DFT results

Crystal & Symmetry & Method & Remark & Result \\
\hline
Sr$_{5}$Bi$_{6}$NiO$_{12}$Br$_{6}$ & Amm2 & DFT-HSE06 & - & computed least direct gap 3.34 eV \\
HfMo$_{2}$O$_{5}$ & P-1 & DFT-r2SCAN & - & formation energy -2.43 eV/atom \\
BaSnMoO$_{6}$ & P312 & DFT-r2SCAN & - & density 5.27 g/cm³; energy above competing phases 166 meV/atom; cohesive energy 5.41 eV/atom \\
CuAlO$_{3}$ & Fddd & r²SCAN+U & - & density 4.82 g/cm³; energy above competing phases 171 meV/atom \\
LaMg2GaO5 & P1 & DFT-r2SCAN & - & formation energy -2.88 eV/atom \\
CTeO$_{5}$ & C2/m & r²SCAN+rVV10 & - & density 4.16 g/cm³; energy above competing phases 168 meV/atom; cohesive energy 4.50 eV/atom \\
AgTaSb2S6 & P21/c & r²SCAN+rVV10 & - & volume 22.5 Å³/atom \\
TbFe4Ge2 & P42/mnm & DFT-r2SCAN & 4f moments left out & net magnetic moment 1.41 μB/atom \\